Computed values

Task: estimate the r²SCAN, against HSE06's band edges result for an O-site vacancy in Zr3HfSr2Ba2O12 (space group P2_1, No. 4).
Answer: depth of the V_O donor level below the conduction band edge 0.65 eV

Task: estimate the r²SCAN, against HSE06's band edges result for an O-site vacancy in ScTbCaO4 (space group Pnma, No. 62) (remark: 4f levels left out).
Answer: depth of the V_O donor level below the conduction band edge 0.78 eV

Q: What does r²SCAN, against HSE06's band edges give for an O-site vacancy in Y3La5O12 (space group P1, No. 1)?
A: The depth of the V_O donor level below the conduction band edge is 1.12 eV and the depth of the defect's deepest level from the nearer band edge is 2.34 eV.

Q: What does r²SCAN, against HSE06's band edges give for an O-site vacancy in sodalite-type Al6Ca4O13?
A: The depth of the V_O donor level below the conduction band edge is 1.77 eV and the depth of the defect's deepest level from the nearer band edge is 1.77 eV.

Task: estimate the r²SCAN, against HSE06's band edges result for an O-site vacancy in paraelectric Al2BaO4.
Answer: depth of the V_O donor level below the conduction band edge 2.27 eV and depth of the defect's deepest level from the nearer band edge 2.69 eV

Task: estimate the r²SCAN, against HSE06's band edges result for an O-site vacancy in Zr3GeO8 (space group P-43m, No. 215).
Answer: depth of the V_O donor level below the conduction band edge 1.59 eV and depth of the defect's deepest level from the nearer band edge 2.20 eV

Q: What does r²SCAN, against HSE06's band edges give for O vacancy in Ba2AlTaO6 (space group Fm-3m)?
A: The depth of the V_O donor level below the conduction band edge is 0.99 eV, the acceptor level above the VBM is 4.81 eV and the depth of the defect's deepest level from the nearer band edge is 1.91 eV.

Task: estimate the r²SCAN, against HSE06's band edges result for an O-site vacancy in Zr2SrBaO6 (space group Pmn2_1, No. 31).
Answer: depth of the V_O donor level below the conduction band edge 0.64 eV and depth of the defect's deepest level from the nearer band edge 1.45 eV